HSE06@PBE run on Cs2TlBiCl6 (space group Fm-3m), on the lattice of Cs2TlBiBr6 finished: calculated direct band gap = 3.455 eV
PBE+D3(BJ) run on rhombohedral GaInSe2 (space group R3m), ε_biax = -0.8% in the (0001) plane (remark: without LO-TO splitting) finished: ω_max(Γ) = 267 cm⁻¹
LDA run on Sb2SeTe2, sheet finished: E_vac − E_VBM = 5.17 eV
GLLB-SC run on trigonal Mo2W2S3Se5 (space group P3m1), ε_biax = -3% in the (0001) plane finished: calculated direct band gap = 1.703 eV